Simulation summary

Formula & Case & Functional & Remark & Result \\
\hline
TiO$_2$ in its rutile form & (001) film strained to 50% of the lattice mismatch with MoO$_2$, space group I$\bar{4}$, ideal rutile axes with a ≤ b & r²SCAN+rVV10 & not checked against measurements & unit-cell dimension a 4.716 Å; cell parameter along the b axis 4.716 Å; cell parameter along the c axis 2.910 Å; V$_{cell}$/Z 32.36 Å³ \\
Ca$_3$Zr$_2$O$_7$ (Ruddlesden-Popper) & (001) film at +2% biaxial strain, space group Cmc21, the ideal Ruddlesden-Popper cell's axes a ≤ b & DFT (LDA) & not checked against measurements & unit-cell dimension a 4.066 Å; cell parameter along the b axis 4.066 Å; cell parameter along the c axis 19.181 Å; V$_{cell}$/Z 158.56 Å³; mean metal–anion–metal bridging angle between octahedra 146.4 degrees \\
layered hexagonal AlN doped with 33.3 cat% In, held flat & 0% biaxial strain relative to the wurtzite phase's (0001) plane, one Al$_{32}$In$_{16}$N$_{48}$ SQS cell & DFT-PBEsol & not checked against measurements & a-axis length 3.246 Å; unit-cell edge c 4.920 Å \\
wurtzite AlN with Zn on 8.33% of the cation sites and Zr on 8.33% of the cation sites & stress-free, one quasi-random Al40Zn4Zr4N48 cell & DFT (r2SCAN) & not checked against measurements & a-axis length 3.169 Å; unit-cell edge c 5.021 Å \\